DFT results

crystal & space group & system & theory & result \\
\hline
Cu2GaAlO4 & P-3m1 & - & r2SCAN & total magnetic moment per atom 0.00 μ_B/atom \\
V$_2$Ru$_2$Ge & I4/mmm, tetragonal & - & r2SCAN & formation energy from the elements -0.35 eV/atom \\
Gd$_5$Bi$_3$ & P6$_3$/mcm, hexagonal & - & r2SCAN & modulus of elasticity in shear 28 GPa; Young's modulus 72 GPa \\
Mg$_3$MoN$_4$ & Pmn2$_1$, orthorhombic & - & r2SCANh & static relative permittivity 9.5 \\
Cu2ZrTe3 & C2/m & - & r2SCAN, with a core hole & site-averaged tellurium 3d5/2 XPS binding energy calculated with a core hole 572.83 eV; maximum Te 3d5/2 BE difference between sites 0.47 eV \\
CdAlBiTe & R3m, rhombohedral & - & r2SCAN+rVV10 & total magnetic moment per atom 0.00 μ_B/atom \\
Sc$_7$P$_3$ & P6$_3$mc, hexagonal & (20$\bar{2}$1) surface & r2SCAN+rVV10 & surface formation energy 1.55 J/m² \\
ordered Sr$_{0.2}$Ca$_{0.8}$O & C2/m, monoclinic & - & r2SCAN & cell volume per atom 14.4 A^3/atom \\
Zr$_2$Al$_3$ & Fdd2, orthorhombic & - & r2SCAN & λ⟨ω²⟩ (r2SCAN, with any SOC correction) 186 meV²; ω$_{log}$ 19.4 meV \\
AuCu3-type PuPt$_3$ & - & - & r2SCAN & ρ$_{calc}$ 19.43 g/cm3; formation energy ΔE$_{cp}$ relative to the most competing phases -14 meV/atom; cohesive energy E$_c$ 5.94 eV/atom \\
Mg$_2$ZnAs$_2$ & P3m1, trigonal & - & r2SCAN & formation energy from the elements -0.60 eV/atom \\
barium zinc fluoride & Cmc2$_1$, orthorhombic & - & Boltzmann equation in r2SCAN & mean relative phonon linewidth at 300 K (BTE, r2SCAN) 10.40 % \\
Nb$_5$Se$_8$ & C2/m, monoclinic & - & r2SCAN+rVV10 & total magnetic moment per atom 0.00 μ_B/atom \\
ZnBeTe$_2$ & P$\bar{4}$m2, tetragonal & - & Boltzmann equation in r2SCAN+rVV10 & off-diagonal fraction κ$_{OD}$/κ$_L$ at 300 K (BTE, r2SCAN) 0.19 %; r2SCAN+rVV10 anisotropy ratio (max/min) of the lattice thermal conductivity at 300 K 1.2; minimum over directions of the lattice thermal conductivity (LTC) at 300 K using r²SCAN with a dispersion correction 18.86 W/(m·K); mode-averaged phonon linewidth normalized by frequency at 300 K in r2SCAN with van der Waals corrections 0.5 %; average lattice thermal conductivity at 300 K from the Boltzmann transport equation with r2SCAN 21.38 W/(m·K) \\
CrAu$_4$ & I4/m, tetragonal & (110) surface & r2SCAN & surface formation energy 1.23 J/m² \\
scheelite-type silver pertechnetate & I4$_1$/a, tetragonal & - & HSE06, with r2SCAN's spin-orbit correction & calculated photodiode band gap 3.40 eV \\